Calculated properties

- PdAuCu4Al6 in I4/mmm: SevenNet-l3i5 (machine-learned potential) (remark: doubtful: the cell and its end members may not have kept one structure) energy of mixing from PdCu2Al3 and AuCu2Al3 in the P4/mmm structure 4.125 meV/atom